hydroxylated α-Al2O3(0001) (15.3 bridging OH/nm²), surface O atom (bonded to H and 2 Al, and to Hf of the adsorbate; donating 2 H bonds to O; level with the adsorbate-free surface's top heavy atom; one of 3 alike) beside intact adsorbed HfI4, coverage 0.73 per nm²; r2SCAN on r2SCAN+rVV10 geometries; ground-state Bader charge of O -1.48 e; final-state Bader charge of O, including the core-hole charge -0.94 e; range of initial-state O 1s core-level shifts among like atoms (max − min) 0.17 eV
one gallium atom replacing aluminum in the outermost plane of the aluminum-terminated (110) face of gamma-TiAl, indices of the four-atom cell; rev-vdW-DF2; vertical position of Ga above the clean surface's outermost atoms -0.07 Å; displacement Δr of Ga from its nominal lattice site 0.07 Å; distance from the gallium atom to its nearest aluminum neighbor 2.70 Å; distance from the gallium atom to its nearest titanium neighbor 2.75 Å; Bader effective charge of Ga -0.91 e; maximum host-atom displacement 0.03 Å